Computed values

Within r2SCAN+U, V6O11 (P-1) is found to have an elastic stiffness C45 of 0.9 GPa, an elastic stiffness C46 of -13.9 GPa and an elastic stiffness C56 of -15.9 GPa.
Within r2SCAN meta-GGA, beta-vanadyl phosphate is found to have an elastic stiffness C44 of 31.8 GPa, an elastic stiffness C55 of 45.8 GPa and an elastic stiffness C66 of 38.9 GPa.
Ba2PtBi6 (P-3m1) was studied in r2SCAN+rVV10, where its elastic stiffness C11 equals 64.3 GPa, its elastic stiffness C12 equals 38.2 GPa, its elastic stiffness C13 equals 42.0 GPa, its elastic stiffness C33 equals 62.3 GPa, its elastic stiffness C44 equals 3.9 GPa and its elastic stiffness C14 equals 2.5 GPa.
Ca2ZnO3 (Immm) was studied in r2SCAN meta-GGA, where its elastic stiffness C11 equals 257 GPa, its elastic stiffness C12 equals 78.7 GPa, its elastic stiffness C13 equals 79.1 GPa, its elastic stiffness C22 equals 221 GPa, its elastic stiffness C23 equals 76.4 GPa and its elastic stiffness C33 equals 245 GPa.
Ca3MoO6 (R-3) was studied in r2SCAN meta-GGA, where its elastic stiffness C11 equals 203 GPa, its elastic stiffness C12 equals 74.4 GPa, its elastic stiffness C13 equals 86.7 GPa, its elastic stiffness C33 equals 161 GPa, its elastic stiffness C44 equals 46.9 GPa and its elastic stiffness C14 equals -0.5 GPa.
Within r2SCAN meta-GGA, ZrTiCu2Si4 (P4mm) is found to have an elastic stiffness C11 of 244 GPa, an elastic stiffness C12 of 104 GPa, an elastic stiffness C13 of 91.0 GPa, an elastic stiffness C33 of 198 GPa, an elastic stiffness C44 of 119 GPa and an elastic stiffness C66 of 118 GPa.
SrAg2SiS4 (I222) was studied in r2SCAN meta-GGA, where its elastic stiffness C11 equals 110 GPa, its elastic stiffness C12 equals 48.7 GPa, its elastic stiffness C13 equals 41.2 GPa, its elastic stiffness C22 equals 62.6 GPa, its elastic stiffness C23 equals 35.2 GPa and its elastic stiffness C33 equals 62.3 GPa.
Within r2SCAN+rVV10, C10H6Cl4O2P2 (P21) is found to have an elastic stiffness C46 of 1.8 GPa.